Calculated properties

With r²SCAN+rVV10, we obtain for PdTe(10-10) on a TiN(100) substrate a work of separation (WoS) of 1.05 J m⁻², a minimum distance across the interface d_min of 2.81 Å and a contact potential of 2.14 eV. Calculations on Ag2F(10-10) on a WC(10-10) substrate with r²SCAN+rVV10 yield a work of separation (WoS) of 1.68 J m⁻², a minimum distance across the interface d_min of 2.32 Å and a contact potential of -0.429 eV. With r²SCAN+rVV10, we obtain for Au(111)/Li3PO4(110) (lithiophosphate structure) (remark: this method failed a lab check: a work of adhesion's change between two substrates) an interfacial cleavage energy of 0.430 J m⁻², an effective work of adhesion min(W_sep, 2γ_metal) of 0.432 J m⁻² and a Young–Dupré contact angle of 130 degrees. With r²SCAN+rVV10, we obtain for CuAl(001) on a HgCdTe2(001) [zincblende (100)] substrate (remark: this method failed a lab check: work of separation) a work of separation (WoS) of 0.926 J m⁻². With r²SCAN+rVV10, we obtain for InF3(0001) on a K3Sb(0001) substrate a work of separation (WoS) of 1.54 J m⁻², a minimum distance across the interface d_min of 2.44 Å and an interface dipole potential step ΔV of 2.48 eV. Calculations on Ti2AlC(0001) on a tetragonal MoO2(101) substrate with r²SCAN+rVV10 yield a work of separation (WoS) of 4.14 J m⁻² and a minimum distance across the interface d_min of 1.93 Å. With r²SCAN+rVV10, we obtain for CdTe(110) on a ThO2(110) substrate a work of separation (WoS) of 0.415 J m⁻², a minimum distance across the interface d_min of 2.16 Å and an interface dipole potential step ΔV of 1.15 eV. With r²SCAN+rVV10, we obtain for MoP(10-10) on a ZnSb2O6(100) substrate (remark: this method failed a lab check: work of separation) a work of separation (WoS) of 1.50 J m⁻².